DFT results

Compound & Symmetry & Case & Theory & Energy relative to the unstrained structure [meV atom⁻¹] & Average in-plane normal stress (+ tensile, − compressive) [GPa] \\
\hline
Ga$_3$AlNAs$_3$ & Pm & under biaxial strain of +1% in the (001) plane, other dimensions fixed & GFN1-xTB (tight binding) & 1.912 & 1.461 \\